Computed values

alpha-quartz SiO2 [P3221], Mg on Si's site next to interstitial K, charge 0, spin 1/2, about C1 symmetry, nucleus: Si with 4 O at 1.60 to 1.63 Å, 1.63 Å from the atom with the most spin | PBEsol on HSE06 geometries (remark: HSE06, which gave the structure, may spread the hole too far; the isotropic part lacks core polarization) | isotropic ²⁹Si hyperfine coupling a: 21.6 MHz | axial ²⁹Si hyperfine coupling b (A∥ = a + 2b): -0.85 MHz
amorphous InGaZnO4 of low density (4.75 g/cm³), In atom (with a share of the trapped electrons; neighbours O at 2.07, 2.30 and 2.31 Å; nearest metal In at 2.80 Å; 1.41 Å from the defect) at an O vacancy with one H 3.0 Å away (charge -1; as H on metal; the missing O was bonded to 2 In and 1 Zn; the metals nearest to the vacant site are In at 1.4 Å, In at 2.4 Å, Zn at 2.6 Å, Ga at 3.1 Å and In at 3.7 Å) | r2SCAN ΔSCF (remark: not checked against measurements; a learned potential made the glass; metals trap two of the electrons, and in HSE06 such forms are almost never as stable as charge +1; without the cell's charged background, about 0.2 eV higher per unit of positive charge) | core-level In 3d binding-energy shift (relative to its element's mean in the defect-free film): -0.46 eV
Ir(CH$_{2}$CHCH$_{2}$)(CO)$_{3}$* → Ir(CH$_{2}$CHCH$_{2}$)(CO)$_{2}$* + CO* on CH$_{2}$CHCH$_{2}$-precovered Ir(211) (2.2 CH$_{2}$CHCH$_{2}$/nm²), surface cell area 1.82 nm² | rev-vdW-DF2 | Ir-C distance in the transition state (breaking bond): 2.40 Å | magnitude of the transition state's imaginary frequency (rigid slab): 127 cm-1 | net Bader charge on the adsorbate in the transition state: -0.82 e | zero-point correction to the forward barrier: -0.05 eV
m-hafnium(IV) oxide, complex of hafnium-site lanthanum and hafnium-site tungsten, charge -2, spin 3/2, about C1 symmetry, nucleus: O with 3 Hf at 2.03 to 2.13 Å, 2.86 Å from the atom with the most spin | HSE | net p spin on the atom (in its PAW sphere): 0.015 electrons
monoclinic ZrO2 [P21/c], Ti on Zr's site next to interstitial O, charge +1, spin 1/2, about C1 symmetry, nucleus: Zr with 8 O at 2.10 to 2.37 Å, 2.2 Å from the atom with the most spin | PBEsol on HSE06 geometries | quadrupole coupling eQVzz/h of ⁹¹Zr: -36.9 MHz | net spin on the atom (in its Voronoi cell): -0.010 electrons
Mn in place of Si at the Σ3 (112)[1$\bar{1}$0] symmetric tilt boundary of CaF2-structure CoSi$_{2}$, one solute per 1.04 nm² of boundary area | r²SCAN (remark: not checked against measurements) | segregation energy from a substitutional site in bulk CoSi2 (negative if bound) (most stable site): -0.94 eV
zinc-blende ZnS(110) with 1 ML of H$_{2}$S (one per surface Zn), one-third dissociated into SH and H, band of the less bonded S-H stretch of hydrogen-bonded SH2 bonded to Zn (the lower in wavenumber of 2 such; one mode per cell) at the reacting site after the step S-H* + SiMe3(NMe2) → S-SiMe3* + HNMe2, cell area 1.2 nm² | r2SCAN+rVV10 (remark: the product may have lower forms) | mean length of the stretching bonds: 1.365 Å | Cartesian force constant between the bond's two atoms (along the bond): 20.2 eV/Å² | hydrogen-bond length from H to S: 2.34 Å
added Sb atom in a-Cu$_{50}$Zr$_{50}$, inserted into the largest voids, then relaxed, average over sites | r²SCAN (remark: not checked against measurements; a learned potential made the glass; other atoms move most in some hops) | solution energy at the easiest hop's saddle (against bulk Sb): 0.21 eV
clean aluminum (111) surface, ordered monolayer of the phosphonic acid C4H11O3P (R-PO(OH)2 → RPO3* + H2, R = butyl), packing density 3.63 molecules/nm², 1 per supercell | r2SCAN+rVV10 on rev-vdW-DF2 geometries (remark: this kind of calculation missed its lab check; such changes were mostly too negative; a thicker slab binds a little more weakly) | change in work function on coating: -1.22 eV
HO$_{2}$⁻-mediated oxidation of the Si-Si bond of SiH$_{3}$-SiH$_{3}$ (cluster model for Si) in water, explicit solvation by 4 extra waters, 1 molar etchant, oxidation in more than one elementary step | ωB97M-V/SMD//B3LYP-D4 (remark: this method missed its lab check) | Gibbs energy barrier at 25 °C (largest rise from the reactants or any minimum reached first): 59.4 kJ/mol | log10 of the Eyring rate per bond in s⁻¹ (25 °C, 1 mol/L of etchant): 2.4 | log10 of the second-order Eyring rate constant per bond in L mol⁻¹ s⁻¹ (25 °C, dilute limit): 2.4
β-trisilicon tetranitride, complex of nitrogen-site oxygen and a missing nitrogen atom, at N sites with 3 Si neighbors (average 1.73 Å) and 3 Si neighbors (average 1.74 Å), spin moment 0 μB in the +2 charge state and 1 μB in the +1 charge state, with the +1 charge state in a metastable structure | DD-r2SCAN (remark: one charge is never the lowest (negative U); the pair isn't bound at some charges) | transition level above valence band (+2/+1): 3.62 eV | transition level below conduction band (+2/+1): 3.34 eV
wurtzite GaN with Sr on 8.33% of the cation sites and Sn on 8.33% of the cation sites, stress-free, one quasi-random Ga40Sr4Sn4N48 cell, single domain | HSE (remark: the same calculation in r2SCAN+rVV10 missed its lab check) | piezoelectric constant d33: 3.5 pm/V | piezoelectric constant d31: -1.8 pm/V | piezoelectric constant d15: -4.1 pm/V | piezoelectric constant d33,f of a clamped film (along c): 2.41 pm/V
pristine RuAl (110) facet, N atom (bonded to 2 H and C, and to Ru of the surface) of intact adsorbed EtNH2, surface concentration Γ = 1.00 nm⁻² | PBEsol ΔSCF on r2SCAN+rVV10 geometries (remark: its lab check passed, but had no case like this) | core-level N 1s binding energy (from the Fermi level, calibrated to one measured line): 400.03 eV
β-Ga2O3 [C2/m], Ti on Ga's site next to interstitial H, charge +1, at a 6-fold site of Ga, C1 symmetry, local vibrational mode: the highest of 2, mainly a stretch of O-H | r²SCAN (remark: rough, as the stretch pulls hard on its neighbours) | isotope shift of the harmonic wavenumber (D in place of the defect's H): -919.8 cm-1 | harmonic H/D wavenumber ratio (D in place of the defect's H): 1.374 | isotope shift of the harmonic wavenumber (¹⁸O in place of ¹⁶O at an O 0.98 Å from the defect's H): -11.0 cm-1
Co [Fm-3m], solute Si on the (111) surface, unreconstructed, with the B step (close-packed, with a triangular microfacet), on the vicinal (332) surface with terraces 11.3 Å wide, one Si per 7.3 Å of step, with Si in place of a step-edge Co atom | RPBE on rescaled PBEsol geometries | magnetic moment of Si: 0.1 μB
titanium disilicide [Cmcm, #63], carbon diffusing interstitially, at the energy maximum along the (010) in-plane migration path, 3 Si and 1 Ti around C | r²SCAN | Bader charge of C: -2.47 e | Bader volume of C: 13.2 Å³
N$_{2}$H$_{4}$ on Me-amd-precovered Ru(0001) (3.1 Me-amd/nm²), 1.59 nm² cell, Me-amd: N,N'-dimethylacetamidinate | RPBE//rev-vdW-DF2 (remark: the same calculation in rev-vdW-DF2 missed its lab check on clean surfaces; the clean surface's cell may differ in width) | change in adsorption energy from the clean surface (positive if weaker): 1.41 eV
aqueous oxidation of the Si-Si bond of SiH2-SiH2 in the ring SiH2(SiH2)5 (a cluster model of amorphous silicon) by peracetic acid, microsolvated by 3 additional waters, 1 mol/L etchant, concerted oxidation | LC-ωPBE-D3(BJ)/SMD//B3LYP-D4 (remark: this method missed its lab check) | Gibbs energy barrier at 25 °C (largest rise from the reactants or any minimum reached first): 137.8 kJ/mol | log10 of the Eyring rate per bond in s⁻¹ (25 °C, 1 mol/L of etchant): -11.4
pristine W(110), one impact of a neutral 5 eV H atom, normal incidence, impact parameter 0.87 Å to a topmost W and 0.84 Å to a second W 2.1 Å below the top, T = 0 K | r2SCAN molecular dynamics (remark: not checked against measurements; the error in the total energy is over a tenth of the energy lost; one trajectory, not a mean; leaves out the loss to the electrons, which may be larger) | kinetic energy of the reflected H: 4.82 eV | share of its energy that the reflected H keeps: 96.4 %
Ti substituting for Mo at the coincidence interface of tetragonal MoSi2(110) with Ta-terminated WC-type TaN(0001), one solute atom per 0.71 nm², matched at 4:9 surface cells, rotated by 0.1°, TaN strained by 2.8% and 2.5% | r²SCAN (remark: this method missed its lab check; an idealized interface, with no sites tried inside the TaN; the host has moments that may be an artifact; the conductor would break within itself first) | Rice-Wang change in the work of separation per solute atom (negative if embrittling) (solute on the MoSi2 fracture surface): -0.44 eV | change in the work of separation per area (solute on the MoSi2 fracture surface): -0.10 J/m²
a-InGaZnO (In:Ga:Zn = 1:1:2), pristine structure | r²SCAN (remark: such values missed their lab check; a learned potential made the glass) | mean size of the quadrupole coupling C_Q of ⁶⁷Zn (highest of 8 quenched samples): 24.8 MHz | scatter (1σ) of the mean size of the quadrupole coupling C_Q of ⁶⁷Zn (over 8 quenched samples): 1.4 MHz | mean size of the quadrupole coupling C_Q of ⁷¹Ga (mean over 8 quenched samples): 15.4 MHz | mean size of the quadrupole coupling C_Q of ⁷¹Ga (lowest of 8 quenched samples): 13.4 MHz | mean size of the quadrupole coupling C_Q of ⁷¹Ga (highest of 8 quenched samples): 16.9 MHz | scatter (1σ) of the mean size of the quadrupole coupling C_Q of ⁷¹Ga (over 8 quenched samples): 1.3 MHz
the reaction 1/4 [CuCl]4(g) + 1/2 HCOOH(g) → Cu(s) + 1/2 CO2(g) + HCl(g) | r2SCAN+rVV10//rev-vdW-DF2 (remark: this method missed its lab check, putting depositions too far uphill) | electronic reaction energy: -0.19 eV | reaction free energy with each gas at 1 bar (200 °C): -0.66 eV | reaction free energy with each gas at 1 bar (300 °C): -0.74 eV | reaction free energy with each gas at 1 bar (400 °C): -0.82 eV
bare rutile GeO2(110), ordered monolayer of the phosphonic acid C10H6F17O3P (R-PO(OH)2 → RPO3H* + H*, R = 1H,1H,2H,2H-perfluorodecyl, H* on a surface anion), 2.8 molecules per nm², 1 per cell | r2SCAN+rVV10 on rev-vdW-DF2 geometries (remark: not checked against measurements; sensitive to the slab's thickness) | reaction energy per molecule (from the uncoated surface and the gas, negative if favourable): -4.20 eV
rutile GeO$_{2}$ (P42/mnm) with Ce/(Ce+Ge) = 6.25% (2.2×10²¹ cm⁻³), periodic charge-neutral dopants, lattice of the undoped crystal from r2SCAN, site point group mmm, no spin-orbit coupling | HSE06 on r2SCAN geometries (remark: not checked against measurements; another form is close in energy, and other methods may prefer it) | number of free carriers per dopant in the host's bands: 0.00 | calculated gap between the doped cell's filled and empty bands (at the sampled k-points): 4.071 eV